Calculated properties

At the DD-RSH-CAM level, Bi$_{Mg}$ in magnesium oxide (MgO) shows a Bi–O nearest-neighbour bond length for charge -2 of 2.19 Å and a Bi off-site displacement, q = -2 of 0.55 Å.

According to LAK on r²SCAN geometries, a Ga atom (bonded to 5 O; 3.39 Å from the defect) at interstitial H (charge -1; as a hydroxyl; nearest metals Ga at 2.3 Å, Ga at 2.6 Å, In at 2.7 Å, Ga at 2.8 Å and Ga at 3.1 Å) in amorphous In-Ga-O with In:Ga = 1:5 (remark: such values missed their lab check; a learned potential made the glass; metals trap two of the electrons, and in HSE06 such forms are almost never as stable as charge +1) has a ⁷¹Ga quadrupole coupling constant (C_Q) of 12.5 MHz.

According to r2SCAN, Be_i at the core of the undissociated 60° dislocation in cubic silicon (Si) [Fd-3m] (Burgers vector 1/2⟨110⟩, line along ⟨110⟩, glide plane (111), core structure: glide set, with a 5/7 ring and its core atoms paired along the line, one defect per 15.4 Å of line) has a distance between beryllium and its closest atom in the bulk, charge +1 of 2.29 Å, a Löwdin atomic charge on Be in the bulk (q = +1) of 1.52 e and a local magnetic moment of Be in the bulk host, charge state +1 (Hirshfeld partitioning) of 0.21 μ_B.

According to transition-state theory on r²SCAN+rVV10, the reaction N-H* + WF6 → N-WF5* + HF (first ligand exchange) on (101)-oriented alpha-cristobalite SiO$_2$ with a surface concentration of 4.9 NH$_2$/nm2 (1.63 nm² cell) (remark: this method missed its lab check on barriers; the products lie above the transition state; the surface is metastable, as it has a lower form) has a log10 of the first-order rate constant in s⁻¹ for barrier crossing from the adsorbed state at 300 °C of 7.3 and a log10 of the first-order rate constant in s⁻¹ for barrier crossing from the adsorbed state at 400 °C of 8.0.

According to ωB97M-V/SMD//B3LYP-D4, aqueous H$_2$O$_2$/NH$_3$ oxidation of the corner Si(OH)-Si bond on an H-terminated Si10 cage representing Si(111) (3 further explicit waters, etchant at 1 mol/L, its parts already together, multistep oxidation) (remark: this method missed its lab check; no saddle was found, so a constrained structure stands in for it) has a Gibbs energy of the third transition state relative to the separated reactants (Si-O forms, O-O breaks and H transfer, 25 °C) of 59.3 kJ/mol.

At the LC-ωPBE-D3(BJ)/SMD//B3LYP-D4 level, the aqueous cleavage of the Si-Si bond of SiHF2-SiH3 (a cluster model of silicon) by acid hydrolysis with H3O⁺ (3 further explicit waters, etchant at 1 mol/L, associative path) (remark: this method missed its lab check; probably too high, as the hydronium must stay beside the bond) shows a ΔG$_{RC}$ relative to isolated reactants (T = 25 °C) of 36.5 kJ/mol, a G(TS1) − G(separated reactants) for Si–O bond formation with H transfer at 25 °C of 111.3 kJ/mol, a relative Gibbs energy of the intermediate adduct (25 °C, separated reactants taken as zero) of 70.9 kJ/mol, a ΔG(TS2) vs. separated reactants (Si-Si breaks, H transfer, 25 °C) of 163.2 kJ/mol and a free energy of the product complex with respect to the isolated reactants at 25 °C of -62.5 kJ/mol.

At the transition-state theory with Eckart tunneling on r²SCAN-D4//ωB97X-D3(BJ) level, the SiF$_3$ + SiCl$_3$F abstraction channel of the gas-phase SiF$_4$ + SiCl$_3$ reaction shows a common logarithm of the high-pressure limiting rate coefficient in cm³ molecule⁻¹ s⁻¹ at 100 °C of -30.3, a common logarithm of the high-pressure limiting rate coefficient in cm³ molecule⁻¹ s⁻¹ at 200 °C of -26.8, a common logarithm of the high-pressure limiting rate coefficient in cm³ molecule⁻¹ s⁻¹ at 300 °C of -24.5 and a common logarithm of the high-pressure limiting rate coefficient in cm³ molecule⁻¹ s⁻¹ at 400 °C of -22.9.

According to HSE06-D3(BJ) on r²SCAN+rVV10 geometries, a parallel bilayer of CdI2-type ZnBr2 on PtSe2 in AbC CaB stacking (sites lettered from the bottom, anions in capitals, strained to a common lattice) (remark: not checked against measurements; sensitive to the layer spacing, which this method didn't relax) has a stacking energy relative to AbC AbC of 101.33 meV per unit cell.